* La2IrIn8 (P4/mmm), +3.6% biaxial strain in the (001) plane, other dimensions held: PBEsol N(E) within ~0.4 eV of E_F 0.447 states/eV per atom, E_strained − E_unstrained 27.90 meV/atom, average in-plane stress (tensile positive) 5.061 GPa
* SnSiGe2 (Pm): optB86b-vdW N(E) within ~0.4 eV of E_F 0.064 states/eV per atom